First-principles data

Crystal, Symmetry, Theory, Formation energy [eV per atom]
LiHgInBr4, C2/m, r²SCAN+rVV10, -0.9
Nb₂₁S₈, #87, r2SCAN meta-GGA, -0.7
FeLaNaO₄, #107, r²SCAN+U, -2.4
Ca₅As₈, #12, r²SCAN+rVV10, -1.0